First-principles data

| crystal | symmetry | case | theory | calculated largest gap near E_F [eV] | calculated energy gap between occupied and unoccupied states [eV] | lab value |
|---|---|---|---|---|---|---|
| Al2LaO6Y | R32 | - | HSE06+D3(BJ)-ATM | 6.248 | 6.248 | - |
| NbO8TaY2 | C2 | O_i (q = 0) center, periodic cell with 24 atoms | DFT-r2SCAN | 3.621 | 3.621 | - |
| chalcopyrite As2GeZn | I-42d | - | DFT (LDA) | 0.223 | 0.223 | band gap = 1.15 eV |
| SnBi4Te7 | P-3m1 | - | rev-vdW-DF2 | 0.304 | 0.304 | - |